Computed values

Calculations on a bilayer of α-In2Se3-type Al2Se3 (fourfold side down) in AbBcA CbBaC stacking (bottom-up stacking notation, uppercase anions) with r2SCAN+rVV10 (remark: rough, as the gap is nearly or fully closed) yield a van der Waals gap (distance between facing atomic planes) of 3.348 Å, an interlayer C-mode frequency (rigid-layer approximation) of 12.9 1/cm and an ω_LBM (rigid layers) of 25.5 1/cm.
With ωB97M-V/C-PCM//B3LYP-D4, we obtain for aqueous H2O2 etching of the Hf-O bond in a Hf(OH)3-OY(OH)2(H2O) cluster modelling doped or mixed HfO2 (O-O bond of H2O2 not broken) (3 additional explicit H₂O, etchant at 1 mol L⁻¹, path starting with binding of the new group at the metal center) (remark: this method missed its lab check; includes the metal's uptake of water; the metal may hold too few waters; forms with a further bridge, which can be much lower, were left out) a Gibbs free energy of the product complex relative to the separated reactants at 25 °C of -144.4 kJ mol⁻¹.
Calculations on W(cyclo-CCHCHCHCHCH)(C6H6)* → W(C6H6)* + cyclo-CCHCHCHCHCH* on W(110) with harmonic transition-state theory on r2SCAN+rVV10//rev-vdW-DF2 (remark: the same calculation in rev-vdW-DF2 missed its lab check on barriers; an adsorbate's ring lies on the surface, and has nearly left its metal) yield a log10 kf(200 °C) in s⁻¹ of 0.7, a log10 kf(300 °C) in s⁻¹ of 3.0, a log10 kf(400 °C) in s⁻¹ of 4.6 and a lg(k_rev/s⁻¹) at 300 °C, site-normalised, unit coverages of 4.4.
With RPBE on rescaled rev-vdW-DF2 geometries, we obtain for inward diffusion of F at the Mo(100) surface (1.3 F atoms/nm², from its most stable site up to 2.15 Å deep to that 2.15 to 4.3 Å deep) (remark: not checked against measurements) an energy barrier for the entire pathway, neglecting zero-point vibrational energy of 0.75 eV.
Calculations on the reaction Si2Cl6* → SiCl2SiCl3* + Cl* on Si-terminated CoSi2(111) precovered with 0.7 iPr-dad per nm² (1.49 nm² cell, iPr-dad: 1,4-diisopropyl-1,4-diazabutadiene) with optB88-vdW//rev-vdW-DF2 (remark: the same calculation in rev-vdW-DF2 missed its lab check on clean surfaces' barriers; the clean surface's cell may differ in width) yield a ΔEa,app (covered − clean), with gas-phase reference states of -0.31 eV.
With r²SCAN, we obtain for an O atom (bonded to 2 Ga and 1 Zn; 2.80 Å from the defect) at two interstitial H from a split H2 (charge 0; as one H on metal and a hydroxyl; the metals nearest to either H are Zn at 1.6 Å, Ga at 2.4 Å, Zn at 2.5 Å, Ga at 2.6 Å and Zn at 2.7 Å) in amorphous InGaZnO4 of low density (5.53 g/cm³) (remark: not checked against measurements; a learned potential made the glass; with the core hole its sign may differ) an O 1s BE shift (initial state only) vs. mean O BE of the defect-free film of -0.25 eV and an initial-state O 1s core-level binding energy shift relative to the same atom in the defect-free structure of 0.24 eV.
With HSE06//r2SCAN+rVV10, we obtain for hydroxyl-terminated monoclinic-phase HfO2(001) carrying 7.6 bridging OH groups per nm², after 1.9 OH groups per nm² were each replaced by one Br (A = 1.05 nm² per surface cell) a highest occupied state of the slab's upper half relative to the vacuum level of -7.40 eV and an E_CBM − E_vac for the slab's top half of -2.28 eV.
Calculations on gaseous Ge(OEt)2 (name: diethoxogermanium) with binary-encounter-Bethe (BEB) theory on G0W0 levels//ωB97X-D3(BJ) (remark: not checked against measurements) yield a total EI cross section (70 eV) of 18.7 Å², a total EI cross section (100 eV) of 18.3 Å², a total EI cross section (200 eV) of 14.7 Å², a total EI cross section (500 eV) of 8.66 Å² and a total EI cross section (1000 eV) of 5.26 Å².
Calculations on Mo on Si's site in 4H-SiC (space group P63mc) (4H polytype, charge -1, spin 3/2, on the quasi-cubic site of Si, about Cs symmetry, nucleus: C with 3 Si at 1.85 Å and 1 Mo at 2.09 Å, 2.09 Å from the atom with the most spin) with r2SCAN on HSE06 geometries (remark: in a test radical the isotropic part was over 25% off the all-electron value) yield an isotropic ¹³C hyperfine coupling constant of -8.43 MHz and a b(¹³C) (where A∥ = a + 2b) of 0.53 MHz.
With harmonic transition-state theory on optB88-vdW//rev-vdW-DF2, we obtain for the reaction Al(iPr-amd)(CH3)* → Al(iPr-amd)* + CH3* on Al/Cu-terminated η2-CuAl(001) (axes b < c < a) (iPr-amd: N,N'-diisopropylacetamidinate) (remark: the same calculation in rev-vdW-DF2 missed its lab check on barriers; the barrier may be far too high, as the path may not begin at the reactant's lowest pose) a log10 kf(200 °C) in s⁻¹ of 2.4, a log10 kf(300 °C) in s⁻¹ of 4.8, a log10 kf(400 °C) in s⁻¹ of 6.4 and a lg(k_rev/s⁻¹) at 300 °C, site-normalised, unit coverages of 8.5.
With HISS + transition-state theory with r2SCAN prefactors, we obtain for H interstitial in 5:1:3 (In:Ga:Zn) amorphous In-Ga-Zn oxide (averaged over samples) (remark: a learned potential made the glass; the activation energy is too high, to judge by measurements) a log10 diffusion coefficient (cm²/s) of the defect with charge +1 at T = 100 °C of -20.0, a log10 diffusion coefficient (cm²/s) of the defect with charge +1 at T = 200 °C of -16.0, a log10 diffusion coefficient (cm²/s) of the defect with charge +1 at T = 300 °C of -13.4 and a log10 diffusion coefficient (cm²/s) of the defect with charge +1 at T = 400 °C of -11.6.
With LAK on r2SCAN geometries, we obtain for an In atom (bonded to 5 O; to 6 O without the defect; 2.63 Å from the defect) at an O vacancy (charge 0; the missing O was bonded to 2 In and 2 Zn; nearest metals Zn at 1.4 Å, Zn at 1.5 Å, In at 2.4 Å, In at 2.6 Å and Zn at 3.6 Å) in amorphous In-Ga-Zn oxide (In:Ga:Zn = 3:1:1) (remark: such values missed their lab check, which had only other elements; a learned potential made the glass) a ¹¹⁵In quadrupole coupling C_Q (eQV_zz/h) of 171 MHz.
With r²SCAN, we obtain for a Zn atom (bonded to 5 O; to 6 O without the defect; 2.30 Å from the defect) at an O vacancy holding one H (charge -1; as H on metal; the missing O was bonded to 4 Zn; nearest metals Zn at 1.7 Å, Zn at 1.8 Å, Zn at 2.3 Å, Zn at 3.2 Å and Zn at 3.4 Å) in amorphous indium zinc oxide with an atomic In:Zn ratio of 1:2 (remark: not checked against measurements; a learned potential made the glass; it may ionize in a larger cell; metals trap two of the electrons, and in HSE06 such forms are almost never as stable as charge +1; includes a lasting rearrangement of the glass; without the cell's charged background, about 0.2 eV higher per unit of positive charge; with the core hole its sign may differ) a Zn 1s BE shift (initial state only) vs. mean Zn BE of the defect-free film of 0.44 eV and an initial-state Zn 1s core-level binding energy shift relative to the same atom in the defect-free structure of 0.48 eV.
With transition-state theory on HSE06-D3(BJ)//r2SCAN+rVV10 with a ωB97M-V cluster correction, we obtain for the etch step (*CH2)(*O)2SiF + CH3F(g) → (*CH2)(*O)SiF2 + *OCH3 (CH3F breaking the Si-O back bond; CH2 in place of one of the site's O neighbours) on single-silanol-terminated (101) surface of α-cristobalite SiO2 with a hydroxyl density of 4.9 nm⁻² (1.63 nm² slab model) (remark: r2SCAN+rVV10 missed its lab check on barriers; a lower path may exist) a log base 10 of the number of barrier crossings per second per open site from the gas at 25 °C and 1 Torr of -51.4, a log base 10 of the number of barrier crossings per second per open site from the gas at 250 °C and 1 Torr of -28.8, a log base 10 of the number of barrier crossings per second per open site from the gas at 600 °C and 1 Torr of -16.5, a decadic logarithm of the barrier-crossing rate constant in s⁻¹ from the adsorbed state at 25 °C of -47.3, a decadic logarithm of the barrier-crossing rate constant in s⁻¹ from the adsorbed state at 250 °C of -22.3 and a decadic logarithm of the barrier-crossing rate constant in s⁻¹ from the adsorbed state at 600 °C of -8.9.
Calculations on the reaction Ir(EtCp)(CO)2* → Ir(CO)2* + (EtCp)* on Ir(111) precovered with 5.6 CO per nm² (lateral cell area: 1.61 nm²) with harmonic transition-state theory on r2SCAN+rVV10//rev-vdW-DF2 (remark: the same calculation in rev-vdW-DF2 missed its lab check on clean surfaces' barriers; any barrier to entering the layer is left out; may be too fast, as any rise to the separated fragments isn't counted) yield a log10 of the reactive sticking coefficient at 300 °C, neglecting site blocking by the layer of 0.0.
With r²SCAN, we obtain for AlN (space group P6_3mc) doped with 6.7×10²⁰ cm⁻³ of Se replacing 1.39% of the N atoms (neutral dopant superlattice, lattice fixed at the undoped r2SCAN value, Cs site, without SOC) (remark: not checked against measurements) a calculated centre of gravity of the majority-spin impurity band in the band gap above the top of the valence band of 3.89 eV, a calculated E_min − E_VBM for the majority-spin impurity band in the gap of 3.79 eV, a calculated top of the spin-up (majority) in-gap impurity band, referenced to the valence band top of 3.93 eV, a fractional occupancy f of the majority-spin impurity band within the gap of 100 %, a Se contribution to the majority-spin impurity band in the band gap of 0.0 % and a contribution from the neighbours of Se to the impurity band in the band gap (majority spin) of 23 %.
Calculations on migration of the Ta interstitial in tungsten carbide (space group P-6m2, #187) with r²SCAN (remark: not checked against measurements; a lower path may be missing) yield an activation energy for migration in three dimensions of 3.74 eV, a solution energy at the highest saddle point, relative to bulk Ta of 15.07 eV and an interstitial migration energy Em along a path that never takes a substitutional site of 2.97 eV.
With rev-vdW-DF2, we obtain for Pd in place of one Ti atom 3.1 Å below the Si/Ti-terminated TiSi(210) surface (axes b < c < a) a h_Pd above the clean-surface top atomic plane of -2.94 Å, a distance of Pd from the ideal lattice position of 0.23 Å, a closest palladium–silicon contact distance of 2.52 Å, a closest palladium–titanium contact distance of 2.89 Å, a Bader effective charge of Pd of -0.58 e and a maximum host-atom displacement of 0.16 Å.
Calculations on the W_Ti defect in tetragonal STO (M_tot = 0 μ_B at q = +2, M_tot = 1 μ_B at q = +1) with HISS (remark: depends on the cell's size; may include a distortion of the host itself; from an extrapolated curve; such barriers missed their lab check, and real ones can be far lower) yield a non-radiative electron-capture barrier by Marcus theory, starting from charge state +2 of 0.09 eV and a Marcus barrier for hole capture in charge state +1 of 1.88 eV.
Calculations on the Mg_Al–Zr_Al pair in α-aluminum oxide (space group R-3c, #167) (charge -1, spin 1/2, about C1 symmetry, nucleus: Mg with 6 O at 1.92 to 2.13 Å, part of the defect, 2.83 Å from the atom with the most spin) with PBEsol on HSE06 geometries (remark: the isotropic part lacks core polarization) yield an isotropic part of the ²⁵Mg hyperfine tensor of 0.02 MHz and an anisotropic ²⁵Mg hyperfine coupling constant b (A∥ = a + 2b) of -0.21 MHz.
With DD-PBE0 on HSE06 geometries, we obtain for the Ca_Ga–Ge_Ga pair in β-gallium(III) oxide (charge +1, spin 1/2, on the Ga site with 4 O at a mean 1.84 Å and the Ga site with 6 O at a mean 2.00 Å, about C1 symmetry, nucleus: O with 3 Ga at 1.85 to 1.96 Å, 2.74 Å from the atom with the most spin) an a_iso(¹⁷O) of -9.44 MHz, an anisotropic ¹⁷O hyperfine coupling constant b (A∥ = a + 2b) of -7.52 MHz, a ¹⁷O quadrupolar coupling constant CQ of 6.86 MHz and an integrated spin magnetization in the atom's Voronoi volume of 0.040 electrons.
Calculations on a free-standing 0.92 nm thick (010) film of Ni2Si (space group Pnma) (5 atomic layers, 300 K, current along [001]) with r²SCAN (remark: not checked against measurements) yield a width-normalised ballistic conductance for a chemical potential shift of -0.2 eV of 4.75 G₀/nm, a width-normalised ballistic conductance for a chemical potential shift of -0.1 eV of 4.94 G₀/nm, a width-normalised ballistic conductance for a chemical potential shift of +0.1 eV of 9.31 G₀/nm and a width-normalised ballistic conductance for a chemical potential shift of +0.2 eV of 9.46 G₀/nm.
With PBEsol on HSE06+D3(BJ) geometries, we obtain for an O vacancy (charge 0; 1.8 Å into the amorphous SiO2 from the interface; nearest its centre are Si at 1.3 Å, Si at 1.6 Å and O at 2.2 Å) in a stack of amorphous SiO2 film on a monolayer of MoS2 (remark: atoms' shifts narrowly missed their lab check; one small model of the interface) a defect-induced S 2p core-level binding-energy shift without final-state effects, for an individual atom 3.8 Å from the defect centre of 0.04 eV, a defect-induced S 2p core-level binding-energy shift without final-state effects, for an individual atom 4.2 Å from the defect centre of 0.01 eV and a defect-induced Si 2p core-level binding-energy shift without final-state effects, for an individual atom 4.2 Å from the defect centre of -0.01 eV.
Calculations on the reaction Rh(acac)(cod)* → Rh(CH3C(O)CHC(CH2)O)(cod)* + H* on Rh(211) precovered with 7.9 NH per nm² (1.78 nm² cell, acac: acetylacetonate, cod: 1,5-cyclooctadiene) with RPBE//rev-vdW-DF2 (remark: the clean surface was searched harder than the layer; it binds differently on the clean surface) yield a ΔEa,app (covered − clean), with gas-phase reference states of 1.42 eV.
With HSE06 on r2SCAN geometries, we obtain for an O atom (bonded to 2 Ga and 1 Zn; 2.91 Å from the defect) at an O vacancy holding two H (charge 0; as two H on metals; the missing O was bonded to 3 Ga; nearest metals Ga at 2.1 Å, Ga at 2.3 Å, Ga at 2.9 Å, Zn at 3.0 Å and Ga at 3.2 Å) in amorphous phase of In-Ga-Zn-O with 1:4:1 cation stoichiometry (remark: such values missed their lab check; a learned potential made the glass; includes a lasting rearrangement of the glass) a ¹⁷O quadrupole coupling constant (C_Q) of 4.88 MHz.
With ωB97M-V/SMD//B3LYP-D4, we obtain for the aqueous oxidation of the Si-Si bond of SiHF2-SiH3 (a cluster model of silicon) by peracetic acid with HF (3 further explicit waters, etchant at 1 mol/L, its parts already together, multistep oxidation) (remark: this method missed its lab check) an electronic part (gas phase) of the Gibbs activation barrier at 25 °C of 35.4 kJ mol⁻¹, a solvation contribution to the Gibbs free energy of activation (implicit solvent, 25 °C) of -34.5 kJ mol⁻¹, a zero-point correction to the Gibbs free energy barrier at 25 °C of 2.3 kJ mol⁻¹, a thermal enthalpy correction to ΔG‡ (excluding ZPE) at 25 °C of -0.4 kJ mol⁻¹ and an entropy term (-TΔS) of the free energy barrier at 25 °C of 52.7 kJ mol⁻¹.
Calculations on bulk CdTe (F-43m) in which 1.56% of the tellurium sites are occupied by nitrogen (impurity density 2.3×10²⁰ cm⁻³) (neutral dopant repeated periodically, cell clamped at the dopant-free r2SCAN+rVV10 lattice, SO coupling ignored) with LAK on r2SCAN geometries (remark: not checked against measurements) yield a cell volume times rms matrix element of the dopant potential between valence states separated by 0.42 Å⁻¹ and lying 0.12 eV from the band edge of 9 eV Å³.
With rev-vdW-DF2, we obtain for hydrogen loss from adsorbed CH3CN (CH3CN* → CH2CN* + H*) on the Ni/Si-terminated NiSi(010) slab with bulk axes b < a < c (remark: this method missed its lab check) an activation energy from the adsorbed reactant of 1.15 eV and a transition-state energy relative to the gas-phase reactant of -0.58 eV.
With HSE06 on r2SCAN geometries, we obtain for an In atom (bonded to 5 O; to 6 O without the defect; 2.63 Å from the defect) at an O vacancy holding one H (charge +1; as H on metal; the missing O was bonded to 3 In; nearest metals In at 2.1 Å, In at 2.2 Å, In at 2.6 Å, Ga at 2.7 Å and Ga at 3.2 Å) in amorphous In-Ga-Zn oxide (In:Ga:Zn = 2:1:3) (remark: such values missed their lab check, which had only other elements; a learned potential made the glass) a ¹¹⁵In quadrupole coupling C_Q (eQV_zz/h) of 282 MHz.
With r2SCAN ΔSCF, we obtain for a Pt atom (bonded to 1 F at 2.24 Å and 9 Pt at 2.65 to 3.02 Å; bonded to the added F; 0.3 Å into the electrode from the electrode's outer plane) at interstitial F (1.9 Å into the monoclinic HfO2(010) from the electrode's outer plane) in a stack of m-HfO2(010) sandwiched by Pt(111) electrodes (remark: atoms' shifts narrowly missed their lab check; one small model of the interface) a Pt 4f core-level shift (CLS) referenced to the mean binding energy within the electrode in the absence of the defect of -0.07 eV.
With B3LYP-D4/C-PCM, we obtain for the fourth transition state in the aqueous cleavage of the Ge-N bond of GeF3-NHGe(OH)3 (a cluster model of the oxidised surface of a nitride of Ge) by H2O2 (keeping its O-O bond) (3 further explicit waters, etchant at 1 mol/L, associative path; at this point: Ge-O forms and H transfer) an internuclear distance of the scissile Ge–N bond to the leaving group of 1.958 Å, an abs(ν_imag) of 39 1/cm, an internuclear distance of the nascent Ge–O bond of 2.930 Å and a ∠(forming bond, bond to LG) of 64 °.
With harmonic transition-state theory on optB88-vdW//rev-vdW-DF2, we obtain for the reaction SiH3CH3* → SiH2CH3* + H* on Si-terminated IrSi(011) (axes b < a < c) precovered with 2.5 CH2CHCH2 per nm² (1.57 nm² cell) (remark: the same calculation in rev-vdW-DF2 missed its lab check on clean surfaces' barriers; any barrier to entering the layer is left out) a log10 of the reactive sticking coefficient at 300 °C, neglecting site blocking by the layer of -3.5.